Calculated properties

zirconium disulfide (ZrS₂), free-standing 2D crystal; HSE; IP 6.9 eV
TiNiSi [P6̄2m]; LDA (remark: doubtful: it includes the strain energy of another functional's geometry); heat of formation -0.9 eV per atom
4H-silicon carbide [P6₃mc], [0001] axis strained uniaxially by -2.4%; HSE; calculated minimum vertical band gap 4.530 eV; vs lab value: unstrained SiC (cubic, F-43m): smallest direct gap = 6.0 eV (300 K)
NiO8I2, sheet; GGA-PBE; IP 7.8 eV
Ga₇AlAs₈ [Cm], -2% (100) biaxial strain; GGA-PBE (remark: doubtful); ΔE vs. the undeformed cell 9.283 meV/atom
HfSn₃O₈ [Pmmm], pressurized to 1.5 GPa; GGA-PBEsol; longest O bond length in the first coordination shell 2.207 Å; relative volume change -0.656 %
ScInAl₂O₆ [R3], -1% (0001) biaxial strain; GGA-PBEsol; calculated energy gap 3.5 eV
CaPbPt₃O₈ [R3m]; SevenNet-0 (machine-learned potential); lowest zone-center optical phonon frequency (negative if imaginary) 75.03 cm^-1